hybrid DFT (HSE06) run on monoclinic HfO2 (space group P21/c), F on O's site next to Sc on Hf's site, charge +1, spin 1/2, on the O site with 3 Hf at a mean 2.08 Å, about C1 symmetry, nucleus: O with 1 Sc at 2.16 Å and 2 Hf at 2.17 to 2.23 Å, with the most spin finished: isotropic ¹⁷O hyperfine constant A_iso = -43.7 MHz, anisotropic part b of the ¹⁷O hyperfine interaction (A∥ = a_iso + 2b) = -121 MHz, ¹⁷O quadrupole coupling constant = -14.7 MHz, quadrupolar asymmetry parameter η_Q = 0.12, N↑ − N↓ in the atom's Voronoi cell = 0.826 electrons, l = 0 projected spin population in the atom's PAW sphere = 0.011 electrons